At the GGA-PBEsol level, ordered Al0.5In0.5N in Cmmm, no. 65 shows an isotropic shear modulus μ (Hill approximation) of 64.93 GPa, an aggregate Young's modulus Y (VRH) of 170.9 GPa, an enthalpy of mixing ΔH_mix from the P42/mnm end members AlN and InN of 41.11 meV per atom, a ν_H of 0.316, an empirical-model Hv of 9.805 GPa and a longitudinal sound speed in the polycrystalline material of 6.769 km s⁻¹.

According to optB88-vdW, a cadmium-for-palladium substitution (CdPd) in Y3Ir2Pd in C2/m, no. 12 (1/4 substitution) (remark: doubtful: it includes the strain energy of another functional's geometry) has a substitutional energy of 1.35 eV.